DFT results

r²SCAN predicts that the yttrium nickel copper silicide YNiCuSi2 [No. 119] has a mean density of states in a window of roughly ±0.2 eV centred on E_F of 0.366 states/eV per atom, a direction-averaged ω_p of 5.510 eV, an in-plane Drude plasma frequency of 4.968 eV, a Drude plasma energy ħω_p along the c axis of 6.458 eV, a direction-averaged resistivity scaling figure of merit (ρ_0λ) of 11.57 10⁻¹⁶ Ω m² and a resistivity–mean free path product in the basal plane of 14.21 10⁻¹⁶ Ω m². HISS gives TaW3Ru2 intermetallic [No. 35] a volume of 15.3 Å^3/atom. r²SCAN predicts that the tungsten molybdenum nitride WMo3N4 [No. 25] has a volume of 10.1 Å^3/atom. HSE06 predicts that FeRuIr6 intermetallic [No. 65] (remark: not the ground state; doubtful) has a B_0 of 350 GPa. r²SCAN predicts that CrB-type YGe [Cmcm] (-2.4% uniaxial strain along [100]) (remark: without LO-TO splitting) has a highest-frequency Γ mode without LO–TO splitting of 212 cm⁻¹. HSE06 predicts that Ca3MgPBiI2 [No. 6] has a calculated E_gap of 1.05 eV. LDA predicts that the scandium tin nitride Sc6Sn2N [No. 225] has a mean density of states in a window of roughly ±0.2 eV centred on E_F of 0.998 states/eV per atom. rVV10 predicts that ruthenium tetracarbonyl (RuC4O4) [No. 72] (remark: without LO-TO splitting) has a highest-frequency Γ mode without LO–TO splitting of 2090 cm⁻¹. r²SCAN gives MgSbO3 [R-3] (remark: without LO-TO splitting) a highest-frequency Γ mode without LO–TO splitting of 671 cm⁻¹. r2SCAN+SOC predicts that TiMoZn4 intermetallic [No. 123] has a mean density of states in a window of roughly ±0.2 eV centred on E_F of 0.392 states/eV per atom. LDA (VWN) gives CuAu2AgIn [P3m1] a mean density of states in a window of roughly ±0.2 eV centred on E_F of 0.299 states/eV per atom. MS-PBEl predicts that LaHf2Zn [P4/mmm] has an E_form of 0.04 eV atom⁻¹. HSE06 predicts that the rubidium calcium cadmium telluride Rb2CaCd2Te4 [No. 12] (constrained to the Cs2CaCd2Te4 lattice) has a calculated E_gap of 2.18 eV. PET-OMAD-S+D3(BJ) (machine-learned potential) predicts that BaBi2O4 [C2/m] has a lowest zone-centre optic mode frequency (negative when imaginary) of 43.44 cm⁻¹. HSE06 gives TiRuAuSn [I-4m2] a mean density of states in a window of roughly ±0.2 eV centred on E_F of 0.686 states/eV per atom and a Fermi velocity averaged over the Fermi surface of 3.007 10⁵ m/s. r2SCAN-L gives Zr3TiBi2P2 [P3m1] a calculated E_gap of 0.00 eV.